DFT results

cubic Sr4Ir6O19 (strontium iridium oxide) (#197) | DFT-r2SCAN | volume-normalized absorption cross-section of a small spherical particle in water, averaged over λ = 400–700 nm 20.5 μm² per μm³
orthorhombic Li8As2Te (#71) | DFT-HSE06 | calculated energy band gap 1.80 eV
monoclinic LaNiZn11 intermetallic (#12) | phonons alone in r2SCAN, at 300 K | r2SCAN electron mean free path at 300 K 6.7 nm
tetragonal Be5Te3Se2 (#119) | DFT-HSE06 | calculated energy band gap 2.64 eV